hafnium vanadium oxide Hf$_{2}$V$_{2}$O$_{9}$ (C2/m) / r2SCAN+U / E$_{form}$ -3.05 eV per atom